Computed values

Formula & Symmetry & Method & Formation energy per atom [eV atom⁻¹] \\
\hline
Ba5Sb3F & I4/mcm & r2SCAN+rVV10 & -1.8 \\